half-Heusler VRuSb (F-43m), (110) surface, 10.6 Å film by DFT-HSE06 -> E_vac − E_CBM 4.12 eV